Compound & Symmetry & Method & Volume [Å³ per atom] \\
\hline
orthorhombic NOF & P212121, No. 19 & rev-vdW-DF2 & 14.9 \\